Calculated properties

formula, case, functional, result
N adatom overlayer on Ir(111), 1.03 nm² cell, rev-vdW-DF2, work function at a coverage of 1.0 per nm² 5.77 eV; average QTAIM (Bader) charge per adsorbate at 1.0 nm⁻² -0.75 e; work function at a coverage of 3.9 per nm² 5.93 eV; average QTAIM (Bader) charge per adsorbate at 3.9 nm⁻² -0.73 e; work function at a coverage of 5.8 per nm² 6.12 eV; average QTAIM (Bader) charge per adsorbate at 5.8 nm⁻² -0.70 e
bare Ru(0001), "full inhibitor layer of pinacolborane (bound by HBpin → BC6H12O2* + ½ H2), 1.57 nm² cell, 2.5 molecules per nm²", r2SCAN+rVV10, E_vac − EF 3.00 eV